## a free-standing (100) film of 4 cation layers cut from antipolar orthorhombic (Pbca) ZrO2, indexed on a 10.1 × 5.3 × 5.1 Å cell, bare
HSE06 on r2SCAN+rVV10 geometries results
remark: not checked against measurements; the k-mesh can miss a band edge
χ (bulk CBM, two-surface average): 3.03 eV

## unsupported 12-cation-layer (101) slab cleaved from ferroelectric o-Hf0.5Zr0.5O2 (Pca21), polar c axis, alternating Hf/Zr planes, (1×2) surface cell, 1 O²⁻ added to the positive face and as many removed from the negative face per 74 Å²
r2SCAN+rVV10 results
remark: not checked against measurements; the k-mesh can miss a band edge
Eea relative to the bulk conduction-band edge (positively polarised face): 2.70 eV
EA (bulk band edge, negative polar face): 1.74 eV

## c-HfO2 (111) slab in vacuum (Fm-3m, 8 cation layers), clean surface, symmetry-constrained
r2SCAN+rVV10 results
remark: not checked against measurements; keeps its phase only while its symmetry is held; the k-mesh can miss a band edge
χ (bulk CBM, two-surface average): 2.91 eV

## free-standing (100)-cut membrane of rutile-structured TiO2 (P42/mnm) comprising 6 cationic layers, 2×2 in-plane cell, uptake of 3 HF per face per 54 Å²
one-shot HSE06 on r2SCAN+rVV10 orbitals and geometries results
remark: not checked against measurements; sensitive to the arrangement of H; one-shot gaps come out too wide in this compound; the k-mesh can miss a band edge
χ (bulk CBM, two-surface average): 4.50 eV

## free-standing α-Ga2O3(0001) slab (corundum, R-3c) with 10 cation layers, bare slab, Miller indices for a 5.0 × 5.0 × 13.4 Å cell
r2SCAN+rVV10 results
remark: not checked against measurements; the k-mesh can miss a band edge
χ (bulk CBM, two-surface average): 3.69 eV